Simulation summary

| Formula | Space group | Method | Average linear thermal expansion coefficient at 300 K [ppm/K] | Mean CLTE, 300 K to 1000 K [ppm/K] | Fully quasi-harmonic thermal expansion coefficient at 300 K [ppm/K] | Gruneisen constant at 300 K | (∂P/∂T)_V at 300 K [MPa/K] | Volumetric expansion from zero-point vibrations relative to the static lattice [% of volume] |
|---|---|---|---|---|---|---|---|---|
| Sc3VO6 | R-3 | r2SCAN+U | 7.0 | 8.5 | 7.2 | 1.41 | 3.8 | 0.74 |